Computed values

At the DFT (r2SCAN) level, O migration by the interstitial mechanism in W (space group Im-3m) (at the highest saddle for diffusion in three dimensions, O next to 5 W) shows a shortest O-W distance of 1.93 Å, a distance of O from the nearest ideal W site of 1.62 Å and a length of O's hop of 1.00 Å.